Simulation summary

## an O vacancy with added H near the interface of amorphous HfO2 on amorphous InGaZn4O7, 0.6 Å into the amorphous InGaZn4O7 from interface 1
r2SCAN meta-GGA results
remark: one site in one model; a nearby site is lower; a lower state of another sort isn't counted; includes a wider rearrangement of the stack; a lower structure may be missing; the passivant doesn't stay bonded at the defect; binding against interstitial H probably comes from the glass's unlike sites, not an attraction; its depth differs with its charge; not checked against measurements
binding energy (positive if bound) relative to interstitial H 5.8 Å into the amorphous InGaZn4O7 (Fermi level at mid-gap of amorphous InGaZn4O7): 1.49 eV